DFT results

| Compound | Symmetry | System | Method | Electron work function [eV] |
|---|---|---|---|---|
| HfOsAs | F-43m, No. 216 | (100) slab | r2SCAN meta-GGA | 3.63 |
| Hf3SiO | Cmcm, No. 63 | (041) slab | r2SCAN+rVV10 | 3.81 |
| Lu3C2Sb | P63/mmc | (0001) surface | r2SCAN meta-GGA | 4.70 |
| Sc3Hf2Sb3 | P63/mcm | (11-22) surface | r2SCAN meta-GGA | 3.57 |